* rocksalt barium selenide [Fm3̄m, cubic], +0.5% isotropic strain within the (001) plane: PBEsol density ρ 5.051 g/cm3, mean NN distance 3.274 Å, shortest Se nearest-neighbour distance 3.274 Å, longest Se–neighbour distance in the first coordination sphere 3.295 Å, strain component in the direction normal to (001) -0.146 %; vs measured: unstrained BaSe (B1, Fm-3m): density 5.02 g/cm³
* CaNiCl₃ [Pm3̄m, cubic]: PBEsol density ρ 3.486 g/cm3, mean NN distance 2.494 Å, unit cell dimension a 4.606 Å, ⟨d_NN⟩ (Cl site, 2-fold coordination) 2.303 Å
* Al₃N₂As [I4̄m2, tetragonal]: PBEsol density ρ 3.713 g/cm3, mean NN distance 2.019 Å, unit cell dimension a 3.403 Å, c 14.20 Å, ⟨d_NN⟩ (N site, 4-fold coordination) 1.953 Å
* CaCrSe₄ [I4₁/amd, tetragonal]: PBEsol density ρ 4.173 g/cm3, mean NN distance 2.319 Å, unit cell dimension a 9.405 Å, c 7.340 Å, average Se-site bond length (first coordination sphere) 2.189 Å
* ZrMo [Pm3̄m, cubic]: PBEsol density ρ 8.655 g/cm3, mean NN distance 2.857 Å, unit cell dimension a 3.299 Å, ⟨d_NN⟩ (Zr site, 8-fold coordination) 2.857 Å
* Be₄TeSe₃ [P4̄3m, cubic]: PBEsol density ρ 4.563 g/cm3, mean NN distance 2.265 Å, unit cell dimension a 5.263 Å, Te–neighbour distance averaged over the 4 closest atoms 2.370 Å, Se–neighbour distance averaged over the 4 closest atoms 2.250 Å
* BeAl₂C₂ [P3̄m1, trigonal]: r2SCAN density ρ 2.934 g/cm3, mean NN distance 2.021 Å, unit cell dimension a 3.301 Å, c 5.217 Å, ⟨d_NN⟩ (Be site, 12-fold coordination) 2.428 Å
* Ga₄PAsSb₂ [I4̄2m, tetragonal]: PBEsol density ρ 5.254 g/cm3, mean NN distance 2.466 Å, unit cell dimension a 5.829 Å, c 11.69 Å, ⟨d_NN⟩ (Ga site, 4-fold coordination) 2.529 Å